Formula	Space group	Case	Functional	Remark	Result
Ag3Au3O4	R-3m	-	mTASK	-	DOS near E$_F$ (about ±0.4 eV) 0.467 states/eV per atom
Sc$_4$IrCu$_2$Zn intermetallic	R-3m	neutral scandium vacancy (8-fold site), 32-atom cell	HSE06	-	DOS near E$_F$ (about ±0.4 eV) 0.527 states/eV per atom
CuInHfSe4	Imma	neutral In vacancy, 28-atom cell, from the pure elements	PBEsol	-	E$_f$ 2.70 eV
CoNiPt$_2$ intermetallic	P-1	-	SevenNet-l3i5 (machine-learned potential)	-	elastic Debye temperature θ$_D$ 298.8 K
Cu$_2$ZrSSeTe	C2/m	(001) slab, 21.1 Å film	r²SCAN+rVV10	doubtful: it includes the strain energy of another functional's geometry	E$_{surf}$ 0.53 J m⁻²
BaBiSbB$_2$O$_7$	R3	-	PBEsol	-	direction-averaged optical dielectric constant 4.404; zero-frequency electronic refractive index (directional average) 2.099; Δn (n$_e$ − n$_o$) -0.299
Ti$_3$Zn$_2$Ga intermetallic	P4/mmm	(110) slab, 4.0 Å film	LDA	-	DOS near E$_F$ (about ±0.2 eV) 1.876 states/eV per atom
D022 vanadium trialuminide	-	mercury substituting for aluminum (site 2 of 2), 1 in 27	HSE06	-	energy of substitution 1.49 eV
Zn$_5$STe$_4$	Cm	chlorine substituting for tellurium (site 2 of 2), 1 in 12	PBEsol	doubtful	energy of substitution 0.61 eV
Sr3Al2Sn2	Immm	(100) surface, 6.7 Å film	r2SCAN	-	DOS near E$_F$ (about ±0.2 eV) 0.849 states/eV per atom
LiH$_2$AsOF$_6$	Imma	neutral hydrogen vacancy, 44-atom cell	r²SCAN+rVV10	-	total spin magnetic moment of the cell 1 Bohr magnetons
Ba3Sr2Sb3	P63/mcm	neutral Sb vacancy, 32-atom cell, from the pure elements	r2SCAN	-	E$_f$ 3.74 eV
VMo$_2$ intermetallic	I4/mmm	(001) slab, 9.2 Å film	LDA	-	DOS near E$_F$ (about ±0.2 eV) 1.647 states/eV per atom
Ba$_4$Ca$_5$ intermetallic	I4/mmm	lanthanum substituting for barium, 1 in 12	HSE06	-	DOS near E$_F$ (about ±0.4 eV) 1.232 states/eV per atom
ThNiAl	P31m	Pb substituting for Al, 1 in 9	r²SCAN-L	doubtful: it includes the strain energy of another functional's geometry	energy of substitution 0.84 eV
V2MoPd	P4/mmm	(110) surface, 8.7 Å film	vdW-DF3-opt2	doubtful: it includes the strain energy of another functional's geometry	E$_{surf}$ 2.41 J m⁻²
Ru$_2$AgCuNi$_2$ intermetallic	Pm	-	r2SCAN	-	DOS near E$_F$ (about ±0.4 eV) 0.862 states/eV per atom; spin polarization ratio near the Fermi energy -13.16 %; largest atomic spin magnetic moment 1.451 Bohr magnetons
beta-gallium(II) selenide	P6$_3$/mmc	platinum substituting for gallium, 1 in 16	LDA	doubtful: it includes the strain energy of another functional's geometry	energy of substitution 2.21 eV
HfTiMoNi intermetallic	P4mm	(110) slab, 4.5 Å film	optPBE-vdW	doubtful: it includes the strain energy of another functional's geometry	E$_{surf}$ 2.05 J m⁻²
rhombohedral MgLaAu4Zn2	R-3m	-	PBEsol	-	formation energy per atom -0.51 eV per atom
Mg$_5$Zr$_3$Ta intermetallic	Imm2	-	SG4	-	volume 21.6 Å3/atom
BaCu$_2$Al$_3$ intermetallic	P6/mmm	neutral native aluminum interstitial, 36-atom cell	SG4	doubtful: a label or description may not fit the structure that was computed	DOS near E$_F$ (about ±0.4 eV) 0.354 states/eV per atom
Pd$_4$Cu$_3$In$_2$ intermetallic	C2/m	(010) slab, 4.0 Å film	PET-MAD-S 1.6 (machine-learned potential)	-	E$_{surf}$ 1.40 J m⁻²
SrHfSb$_2$ (strontium hafnium antimonide)	R-3m	-	PBEsol	-	volume 28.9 Å3/atom